We ran transition-state theory on HSE06-D3(BJ)//r2SCAN+rVV10 on the reaction O-H* + SiH2(NEt2)2 → O-SiH2(NEt2)* + HNEt2 (SiH2(NEt2)2 = bis(diethylamino)silane) at a full inhibitor layer of (dimethylamino)trimethylsilane (bound by SiMe3(NMe2) + H* → SiC3H9* + C2H7N; 2.8 per nm²), less one molecule per cell, on amorphous SiO2 with 4.1 OH per nm² (1.45 nm² cell, gas at 10 Pa) (remark: not checked against measurements; one patch of a glass that a learned potential made; the slab has a lower form; with estimated vibrations) and found that its Arrhenius activation energy of the reaction from the adsorbed state (250 °C) is 0.57 eV, its log10 of the rate constant of the reaction from the adsorbed state in s⁻¹ (250 °C) is 5.7, its log10 of the reverse rate constant in s⁻¹ (250 °C) is 2.3 and its log10 of the reaction probability per collision (250 °C) is -7.1. We ran transition-state theory on HSE06-D3(BJ)//r2SCAN+rVV10 on the reaction N-H* + MoO2Cl2 → N-MoO2Cl* + HCl at a full inhibitor layer of pivalic acid (bound by tBuCOOH + NH2* → C5H9O2* + NH3; 3.4 per nm²), less one molecule per cell, on non-crystalline Si3N4 with 4.3 surface NH2 and 4.3 surface NH per square nanometer (supercell area 1.16 nm², p_gas = 10 Pa) (remark: not checked against measurements; its edge-sharing tetrahedra may be unusually reactive; one patch of a glass that a learned potential made; the slab has a lower form; with estimated vibrations) and found that its Arrhenius activation energy of the reaction from the adsorbed state (400 °C) is 1.43 eV, its log10 of the rate constant of the reaction from the adsorbed state in s⁻¹ (400 °C) is 2.5, its log10 of the reverse rate constant in s⁻¹ (400 °C) is 11.0 and its log10 of the reaction probability per collision (400 °C) is -7.8. When the reaction O-H* + Hf(MeCp)2Me2 → O-Hf(MeCp)2Me* + CH4 (Hf(MeCp)2Me2 = dimethylbis(methylcyclopentadienyl)hafnium) at a full inhibitor layer of bis(dimethylamino)dimethylsilane (bound by SiMe2(NMe2)2 + H* → SiC4H12N* + C2H7N; 1.7 per nm²) on a-HfO2 with a surface OH coverage of 6.7 per nm² (supercell area 1.19 nm², p_gas = 10 Pa) is calculated with transition-state theory on r2SCAN+rVV10 (remark: not checked against measurements; crowded by its periodic images; one patch of a glass that a learned potential made; with estimated vibrations), the Arrhenius activation energy of the reaction from the adsorbed state (250 °C) is 1.62 eV, the log10 of the prefactor of the reaction from the adsorbed state in s⁻¹ (250 °C) is 11.3 and the log10 of the rate constant of the reaction from the adsorbed state in s⁻¹ (250 °C) is -4.3. When the reaction MoO2Cl2 → MoO2Cl* + Cl* at a full inhibitor layer of 1,3-dimethylimidazol-2-ylidene (bound by IMe → C5H7N2* + ½ H2; 3.4 per nm²), less one molecule per cell, on clean TiN (100) facet (supercell area 1.78 nm², p_gas = 10 Pa) is calculated with transition-state theory on optB88-vdW//r2SCAN+rVV10 (remark: not checked against measurements; its electronic state is in doubt; with estimated vibrations), the Arrhenius activation energy of the reaction from the adsorbed state (400 °C) is 1.04 eV, the log10 of the rate constant of the reaction from the adsorbed state in s⁻¹ (400 °C) is 5.4, the log10 of the reverse rate constant in s⁻¹ (400 °C) is 10.3 and the log10 of the forward rate per site in s⁻¹, ignoring the reverse reaction (400 °C) is 4.1. We ran transition-state theory on rev-vdW-DF2//r2SCAN+rVV10 on the reaction RuCp2 → C10H9Ru* + H* (by C-H scission; RuCp2 = bis(cyclopentadienyl)ruthenium) on clean Mo(110) surface (supercell area 1.12 nm², p_gas = 10 Pa) (remark: this method missed its lab check on sticking probabilities; crowded by its periodic images; the adsorbed molecule has a nearly broken bond) and found that its Arrhenius activation energy of the reaction from the adsorbed state (250 °C) is 0.53 eV and its log10 of the rate constant of the reaction from the adsorbed state in s⁻¹ (250 °C) is 7.3. When the reaction O-H* + MoO2Cl2 → O-MoO2Cl* + HCl at a full inhibitor layer of iodoethane (bound by EtI + H* → C2H5* + HI; 4.5 per nm²) on a-Al2O3 with a surface OH coverage of 7.2 per nm² (supercell area 1.11 nm², p_gas = 10 Pa) is calculated with transition-state theory on optB88-vdW//r2SCAN+rVV10 (remark: not checked against measurements; a higher saddle may lie on the way; an unconfirmed saddle; one patch of a glass that a learned potential made; the slab has a lower form; with estimated vibrations), the Arrhenius activation energy of the reaction from the adsorbed state (400 °C) is 0.50 eV, the log10 of the rate constant of the reaction from the adsorbed state in s⁻¹ (400 °C) is 9.5, the log10 of the reverse rate constant in s⁻¹ (400 °C) is 12.5 and the log10 of the reaction probability per collision (400 °C) is -1.0. We ran transition-state theory on optB88-vdW//r2SCAN+rVV10 on the reaction [C4H7O]* + HfCl4 → Cl* + [C4H7O]HfCl3* at a full inhibitor layer of butanal (bound by butanal → C4H7O* + ½ H2; 6.1 per nm²) on clean Co(0001) surface (supercell area 1.47 nm², p_gas = 10 Pa) (remark: not checked against measurements; a higher saddle may lie on the way; from a constrained structure, not a true saddle; the top may be a constrained point on the way into the layer; with estimated vibrations) and found that its Arrhenius activation energy of the reaction from the adsorbed state (250 °C) is 3.02 eV, its log10 of the rate constant of the reaction from the adsorbed state in s⁻¹ (250 °C) is -17.0, its log10 of the reverse rate constant in s⁻¹ (250 °C) is 5.8 and its log10 of the forward rate per site in s⁻¹, ignoring the reverse reaction (250 °C) is -25.9. We ran transition-state theory on r2SCAN+rVV10 on the reaction HfCl4 → HfCl3* + Cl* at a full inhibitor layer of 1,2-ethanedithiol (bound by ethanedithiol → C2H4* + 2 S* + H2; 2.0 per nm²), less one molecule per cell, on clean W(110) surface (supercell area 1.48 nm², p_gas = 10 Pa) (remark: not checked against measurements; from a constrained structure, not a true saddle; the inhibitors move aside, over an unknown barrier; with estimated vibrations) and found that its Arrhenius activation energy of the reaction from the adsorbed state (250 °C) is 0.16 eV, its log10 of the prefactor of the reaction from the adsorbed state in s⁻¹ (250 °C) is 13.1, its log10 of the rate constant of the reaction from the adsorbed state in s⁻¹ (250 °C) is 11.6, its log10 of the reverse rate constant in s⁻¹ (250 °C) is 12.5 and its log10 of the forward rate per site in s⁻¹, ignoring the reverse reaction (250 °C) is 4.1.